BiY2Te (#166)
functional: HSE06
density of states within about 0.2 eV of the Fermi level: 0.354 states/eV per atom
mean Fermi velocity: 7.165 10⁵ m/s

ZnCoSi (#11)
functional: r2SCAN
density of states within about 0.2 eV of the Fermi level: 0.413 states/eV per atom
shear modulus (Hill average): 71.85 GPa
Young's modulus (Hill average): 182.1 GPa
Poisson's ratio (Hill average): 0.267
longitudinal speed of sound in a polycrystal: 6.007 km/s
transverse speed of sound in a polycrystal: 3.386 km/s